Q: What does PBEsol give for Au3K3P2 in R-3m, no. 166?
A: The B0 is 27 GPa.

Task: estimate the SevenNet-l3i5 (machine-learned potential) result for SnGe4Se4Te in R3m, no. 160 (+1.5% (0001) biaxial strain) (remark: without LO-TO splitting).
Answer: highest-frequency Γ mode without LO–TO splitting 191 cm⁻¹

Task: estimate the r2SCAN+rVV10 result for SiPtO4 in I4_1md, no. 109.
Answer: volume 9.3 Å³/atom

Task: estimate the PET-OMat-S (machine-learned potential) result for Al7NAs6 in R3, no. 146 (remark: without LO-TO splitting).
Answer: highest-frequency Γ mode without LO–TO splitting 542 cm⁻¹

Q: What does SCAN+rVV10 give for Rb4HClBr2 in P2/m, no. 10?
A: The volume is 35.8 Å³/atom.

Q: What does r2SCAN+rVV10 give for CdSn2I6 in C2/m?
A: The volume is 39.3 Å³/atom.

Task: estimate the HSE06 result for Sn5Cu in Cmmm, no. 65 (with the lattice vectors of AgSn5) (remark: doubtful: it relaxed to a cell whose proportions differ from the given one's by over 8%).
Answer: mean density of states in a window of roughly ±0.2 eV centred on EF 0.446 states/eV per atom

Q: What does B1WC give for As2SSe2 in R-3m, no. 166?
A: The computed min. direct gap is 1.018 eV.

Q: What does HSE06 give for BaNaSb in F-43m, no. 216?
A: The computed min. direct gap is 2.169 eV.

Q: What does PBEsol+D3 give for InSbO4 in Cmcm (remark: doubtful: it includes the strain energy of another functional's geometry)?
A: The heat of formation is -1.39 eV atom⁻¹.

Experiment gives GeO2 (amorphous) a Poisson's ratio of 0.192 and a longitudinal speed of sound of 3510 m/s. Experiment gives GeO2 (rutile, P42/mnm) a transverse speed of sound of 4.9 km/s (298 K). Experiment gives GeO2 (tetragonal, P42/mnm) a Debye temperature of 870 K.
Q: What does PET-OMAD-S (machine-learned potential) give for cristobalite-type GeO2 in P4_12_12, no. 92?
A: The elastic modulus C44 is 43.69 GPa, the ω_max(Γ) of the simulation cell is 903.0 cm⁻¹, the Poisson's ratio (Voigt–Reuss–Hill average) is 0.072, the longitudinal wave velocity of the polycrystalline aggregate is 3.573 km s⁻¹, the transverse elastic wave velocity in the polycrystal is 2.426 km s⁻¹ and the θD from the mean sound velocity is 320.6 K.

Q: What does r2SCAN give for AlB3P2Sb2 in Cmm2, no. 35 (remark: without LO-TO splitting)?
A: The highest-frequency Γ mode without LO–TO splitting is 632 cm⁻¹.